Crystal & Symmetry & Method & Volume per atom [Å3/atom] \\
\hline
Na3F2Cl & #15 & PET-MAD-S 1.6 (machine-learned potential) & 16 \\